Calculated properties

SiHBr* → SiBr* + H* on Mo(321); rev-vdW-DF2 (remark: this method missed its lab check; the path may rise further; only an estimate, as no saddle converged; the top lies below the separated reactants or products); activation energy from the adsorbed reactant: 0.12 eV